First-principles data

Ti (space group P63/mmc), free-standing 1.86 nm thick (0001) film, 8 atomic layers, 300 K, current along [11-20] by RPBE on rescaled r2SCAN geometries (remark: not checked against measurements; functionals differ widely on its moments) -> ballistic conductance normalised to width 14.4 G₀/nm, ballistic Landauer conductance per cross-sectional area G/A 0.596 ×10¹⁵ S/m², ballistic conductance per area normalized to the bulk value 0.961, conductivity relative to bulk at the same constant relaxation time 0.821, majority-spin fraction of the ballistic conductance 52 %
Ag (space group Fm-3m), free-standing 1.19 nm thick (111) film, 5 atomic layers, with 6.9 N atoms/nm² adsorbed in an ordered layer on the top face, 300 K, current along [10-1] by RPBE on rescaled r2SCAN geometries (remark: not checked against measurements; functionals differ widely on its moments) -> Sharvin conductance per width G_Sh/W at a Fermi-level offset of -0.2 eV 8.14 G₀/nm, Sharvin conductance per width G_Sh/W at a Fermi-level offset of -0.1 eV 7.78 G₀/nm, Sharvin conductance per width G_Sh/W at a Fermi-level offset of +0.1 eV 8.16 G₀/nm, Sharvin conductance per width G_Sh/W at a Fermi-level offset of +0.2 eV 8.33 G₀/nm
WSi2 (space group I4/mmm), free-standing 1.14 nm thick (110) film, 5 atomic layers, with 5.6 H atoms/nm² adsorbed in an ordered layer on the top face, 300 K, current along [1-10] by RPBE on rescaled r2SCAN geometries (remark: not checked against measurements) -> Sharvin conductance per width G_Sh/W at a Fermi-level offset of -0.2 eV 7.30 G₀/nm, Sharvin conductance per width G_Sh/W at a Fermi-level offset of -0.1 eV 6.55 G₀/nm, Sharvin conductance per width G_Sh/W at a Fermi-level offset of +0.1 eV 6.33 G₀/nm, Sharvin conductance per width G_Sh/W at a Fermi-level offset of +0.2 eV 6.07 G₀/nm
AlSc (space group Pm-3m), free-standing 1.07 nm thick (111) film, 11 atomic layers, both faces Al-terminated, 300 K, current along [10-1] by RPBE on rescaled r2SCAN geometries (remark: not checked against measurements) -> Sharvin conductance per width G_Sh/W at a Fermi-level offset of -0.2 eV 3.64 G₀/nm, Sharvin conductance per width G_Sh/W at a Fermi-level offset of -0.1 eV 3.87 G₀/nm, Sharvin conductance per width G_Sh/W at a Fermi-level offset of +0.1 eV 3.73 G₀/nm, Sharvin conductance per width G_Sh/W at a Fermi-level offset of +0.2 eV 1.91 G₀/nm
Al3Ru2 (space group I4/mmm), free-standing 0.87 nm thick (110) film, 4 atomic layers, 300 K, current along [1-1-1] by PBEsol on rescaled r2SCAN geometries (remark: not checked against measurements) -> ballistic conductance normalised to width 5.16 G₀/nm, ballistic Landauer conductance per cross-sectional area G/A 0.460 ×10¹⁵ S/m², ballistic conductance per area normalized to the bulk value 1.39, conductivity relative to bulk at the same constant relaxation time 1.10
CoSi (space group P2_13), free-standing 0.66 nm thick (100) film, 12 atomic layers, both faces Co/Si-terminated and cut 0.87 Å above the next Co/Si layer, with 5.2 Cl atoms/nm² adsorbed in an ordered layer on the top face, 300 K, current along the more conductive in-plane <100> axis by PBEsol on rescaled r2SCAN geometries (remark: not checked against measurements; a lower magnetic state may have been missed; functionals differ widely on its moments) -> ballistic conductance normalised to width 3.33 G₀/nm, ballistic Landauer conductance per cross-sectional area G/A 0.392 ×10¹⁵ S/m², ballistic conductance per area normalized to the bulk value 5.18, conductivity relative to bulk at the same constant relaxation time 3.98, majority-spin fraction of the ballistic conductance 52 %, ballistic conductance ratio G/G_clean (same crystallographic direction) 0.976
Al3Cu2 (space group P-3m1), free-standing 0.43 nm thick (10-10) film, 4 atomic layers, both faces Al-terminated, 300 K, current along [1-210] by RPBE on rescaled r2SCAN geometries (remark: not checked against measurements) -> Sharvin conductance per width G_Sh/W at a Fermi-level offset of -0.2 eV 6.80 G₀/nm, Sharvin conductance per width G_Sh/W at a Fermi-level offset of -0.1 eV 6.76 G₀/nm, Sharvin conductance per width G_Sh/W at a Fermi-level offset of +0.1 eV 6.20 G₀/nm, Sharvin conductance per width G_Sh/W at a Fermi-level offset of +0.2 eV 5.16 G₀/nm
TaP (space group I4_1md), free-standing 1.14 nm thick (001) film, 8 atomic layers, unlike faces with the top one Ta-terminated, with 9 N atoms/nm² adsorbed in an ordered layer on the top face, 300 K, current along the less conductive in-plane <100> axis by PBEsol on rescaled r2SCAN geometries (remark: not checked against measurements) -> ballistic conductance normalised to width 5.09 G₀/nm, ballistic Landauer conductance per cross-sectional area G/A 0.348 ×10¹⁵ S/m², ballistic conductance per area normalized to the bulk value 6.84, conductivity relative to bulk at the same constant relaxation time 4.84
Ni (space group Fm-3m), free-standing 1.8 nm thick (111) film, 9 atomic layers, 300 K, current along [10-1] by r2SCAN on rescaled PBEsol geometries (remark: not checked against measurements) -> Sharvin conductance per width G_Sh/W at a Fermi-level offset of -0.2 eV 33.5 G₀/nm, Sharvin conductance per width G_Sh/W at a Fermi-level offset of -0.1 eV 34.3 G₀/nm, Sharvin conductance per width G_Sh/W at a Fermi-level offset of +0.1 eV 36.1 G₀/nm, Sharvin conductance per width G_Sh/W at a Fermi-level offset of +0.2 eV 35.8 G₀/nm
Pt2Si (space group I4/mmm), free-standing 0.41 nm thick (112) film, 2 atomic layers, 300 K, current along [1-10] by RPBE on rescaled r2SCAN geometries (remark: not checked against measurements) -> Sharvin conductance per width G_Sh/W at a Fermi-level offset of -0.2 eV 3.47 G₀/nm, Sharvin conductance per width G_Sh/W at a Fermi-level offset of -0.1 eV 3.38 G₀/nm, Sharvin conductance per width G_Sh/W at a Fermi-level offset of +0.1 eV 3.43 G₀/nm, Sharvin conductance per width G_Sh/W at a Fermi-level offset of +0.2 eV 3.33 G₀/nm
NbP (space group I4_1md), free-standing 1.09 nm thick (112) film, 10 atomic layers, unlike faces with the top one Nb-terminated, with 3.4 F atoms/nm² adsorbed in an ordered layer on the top face, 300 K, current along [1-10] by PBEsol on rescaled r2SCAN geometries (remark: not checked against measurements; functionals differ widely on its moments) -> ballistic conductance normalised to width 3.24 G₀/nm, ballistic Landauer conductance per cross-sectional area G/A 0.231 ×10¹⁵ S/m², ballistic conductance per area normalized to the bulk value 3.21, conductivity relative to bulk at the same constant relaxation time 1.42, ballistic conductance ratio G/G_clean (same crystallographic direction) 0.878
VSi2 (space group P6_222), free-standing 1.13 nm thick (10-10) film, 17 atomic layers, both faces Si-terminated and cut 0.64 Å above the next Si layer, 300 K, current along [0001] by RPBE on rescaled r2SCAN geometries (remark: not checked against measurements; functionals differ widely on its moments) -> Sharvin conductance per width G_Sh/W at a Fermi-level offset of -0.2 eV 4.16 G₀/nm, Sharvin conductance per width G_Sh/W at a Fermi-level offset of -0.1 eV 4.33 G₀/nm, Sharvin conductance per width G_Sh/W at a Fermi-level offset of +0.1 eV 4.04 G₀/nm, Sharvin conductance per width G_Sh/W at a Fermi-level offset of +0.2 eV 4.36 G₀/nm
Mo3Si (space group Pm-3n), free-standing 1.12 nm thick (110) film, 13 atomic layers, both faces Si-terminated, 300 K, current along [1-10] by RPBE on rescaled r2SCAN geometries (remark: not checked against measurements) -> ballistic conductance normalised to width 6.26 G₀/nm, ballistic Landauer conductance per cross-sectional area G/A 0.429 ×10¹⁵ S/m², ballistic conductance per area normalized to the bulk value 0.561, conductivity relative to bulk at the same constant relaxation time 0.304
AlTi (space group P4/mmm), free-standing 1.83 nm thick (110) film, indices of the four-atom cell, 13 atomic layers, both faces Al-terminated, 300 K, current along [001] by r2SCAN (remark: not checked against measurements; magnetic here, unlike the bulk, perhaps spuriously; functionals differ widely on its moments) -> ballistic conductance normalised to width 12.3 G₀/nm, ballistic Landauer conductance per cross-sectional area G/A 0.523 ×10¹⁵ S/m², ballistic conductance per area normalized to the bulk value 0.735, conductivity relative to bulk at the same constant relaxation time 0.717, majority-spin fraction of the ballistic conductance 50 %
NbAs (space group I4_1md), free-standing 4.12 nm thick (001) film, 28 atomic layers, unlike faces with the top one Nb-terminated, 300 K, current along the less conductive in-plane <100> axis by r2SCAN (remark: not checked against measurements; magnetic here, unlike the bulk, perhaps spuriously; very sensitive to the Fermi level) -> ballistic conductance normalised to width 7.08 G₀/nm, ballistic Landauer conductance per cross-sectional area G/A 0.133 ×10¹⁵ S/m², ballistic conductance per area normalized to the bulk value 2.64, conductivity relative to bulk at the same constant relaxation time 2.14, majority-spin fraction of the ballistic conductance 50 %
Ir (space group Fm-3m), free-standing 3.11 nm thick (111) film, 14 atomic layers, with 7.8 F atoms/nm² adsorbed in an ordered layer on the top face, 300 K, current along [1-21] by r2SCAN (remark: not checked against measurements) -> Sharvin conductance per width G_Sh/W at a Fermi-level offset of -0.2 eV 60.3 G₀/nm, Sharvin conductance per width G_Sh/W at a Fermi-level offset of -0.1 eV 60.6 G₀/nm, Sharvin conductance per width G_Sh/W at a Fermi-level offset of +0.1 eV 60.5 G₀/nm, Sharvin conductance per width G_Sh/W at a Fermi-level offset of +0.2 eV 60.4 G₀/nm
Au (space group Fm-3m), free-standing 1.19 nm thick (111) film, 5 atomic layers, with 6.8 F atoms/nm² adsorbed in an ordered layer on the top face, 300 K, current along [10-1] by PBEsol on rescaled r2SCAN geometries (remark: not checked against measurements) -> Sharvin conductance per width G_Sh/W at a Fermi-level offset of -0.2 eV 9.64 G₀/nm, Sharvin conductance per width G_Sh/W at a Fermi-level offset of -0.1 eV 9.62 G₀/nm, Sharvin conductance per width G_Sh/W at a Fermi-level offset of +0.1 eV 9.95 G₀/nm, Sharvin conductance per width G_Sh/W at a Fermi-level offset of +0.2 eV 9.96 G₀/nm
Al3Os2 (space group I4/mmm), free-standing 0.44 nm thick (110) film, 2 atomic layers, 300 K, current along [1-10] by PBEsol + non-self-consistent spin-orbit coupling on rescaled r2SCAN geometries (remark: not checked against measurements) -> Sharvin conductance per width G_Sh/W at a Fermi-level offset of -0.2 eV 3.15 G₀/nm, Sharvin conductance per width G_Sh/W at a Fermi-level offset of -0.1 eV 3.15 G₀/nm, Sharvin conductance per width G_Sh/W at a Fermi-level offset of +0.1 eV 1.79 G₀/nm, Sharvin conductance per width G_Sh/W at a Fermi-level offset of +0.2 eV 1.93 G₀/nm
Ta2Si (space group I4/mcm), free-standing 0.29 nm thick (110) film, 3 atomic layers, both faces Ta-terminated and cut 0.75 Å above the next Si layer, 300 K, current along [001] by r2SCAN (remark: not checked against measurements; the relaxation wasn't fully converged; magnetic here, unlike the bulk, perhaps spuriously; functionals differ widely on its moments) -> ballistic conductance normalised to width 3.23 G₀/nm, ballistic Landauer conductance per cross-sectional area G/A 0.861 ×10¹⁵ S/m², ballistic conductance per area normalized to the bulk value 1.66, conductivity relative to bulk at the same constant relaxation time 1.68, majority-spin fraction of the ballistic conductance 46 %
Ta2N (space group P-3m1), free-standing 0.47 nm thick (01-11) film, 6 atomic layers, both faces Ta-terminated and cut 0.18 Å above the next N layer, 300 K, current along [11-2-3] by r2SCAN (remark: not checked against measurements) -> Sharvin conductance per width G_Sh/W at a Fermi-level offset of -0.2 eV 2.19 G₀/nm, Sharvin conductance per width G_Sh/W at a Fermi-level offset of -0.1 eV 2.97 G₀/nm, Sharvin conductance per width G_Sh/W at a Fermi-level offset of +0.1 eV 6.29 G₀/nm, Sharvin conductance per width G_Sh/W at a Fermi-level offset of +0.2 eV 6.66 G₀/nm
Pt (space group Fm-3m), free-standing 0.68 nm thick (111) film, 3 atomic layers, with 7.5 F atoms/nm² adsorbed in an ordered layer on the top face, 300 K, current along [10-1] by RPBE on rescaled PBEsol geometries (remark: not checked against measurements) -> Sharvin conductance per width G_Sh/W at a Fermi-level offset of -0.2 eV 13.0 G₀/nm, Sharvin conductance per width G_Sh/W at a Fermi-level offset of -0.1 eV 13.2 G₀/nm, Sharvin conductance per width G_Sh/W at a Fermi-level offset of +0.1 eV 12.0 G₀/nm, Sharvin conductance per width G_Sh/W at a Fermi-level offset of +0.2 eV 11.1 G₀/nm
ScAl2 (space group Fd-3m), free-standing 1.53 nm thick (111) film, 13 atomic layers, both faces Al-terminated and cut 1.64 Å above the next Sc layer, 300 K, current along [1-21] by r2SCAN (remark: not checked against measurements) -> Sharvin conductance per width G_Sh/W at a Fermi-level offset of -0.2 eV 10.3 G₀/nm, Sharvin conductance per width G_Sh/W at a Fermi-level offset of -0.1 eV 8.93 G₀/nm, Sharvin conductance per width G_Sh/W at a Fermi-level offset of +0.1 eV 7.97 G₀/nm, Sharvin conductance per width G_Sh/W at a Fermi-level offset of +0.2 eV 6.72 G₀/nm
TaN (space group Fm-3m), free-standing 0.88 nm thick (100) film, 4 atomic layers, 300 K, current along [011] by RPBE on rescaled r2SCAN geometries (remark: not checked against measurements) -> ballistic conductance normalised to width 16.9 G₀/nm, ballistic Landauer conductance per cross-sectional area G/A 1.48 ×10¹⁵ S/m², ballistic conductance per area normalized to the bulk value 0.914, conductivity relative to bulk at the same constant relaxation time 0.807
Nb3Al (space group Pm-3n), free-standing 1.09 nm thick (111) film, 15 atomic layers, both faces Al-terminated, 300 K, current along [10-1] by PBEsol on rescaled r2SCAN geometries (remark: not checked against measurements) -> Sharvin conductance per width G_Sh/W at a Fermi-level offset of -0.2 eV 3.93 G₀/nm, Sharvin conductance per width G_Sh/W at a Fermi-level offset of -0.1 eV 3.68 G₀/nm, Sharvin conductance per width G_Sh/W at a Fermi-level offset of +0.1 eV 2.64 G₀/nm, Sharvin conductance per width G_Sh/W at a Fermi-level offset of +0.2 eV 2.52 G₀/nm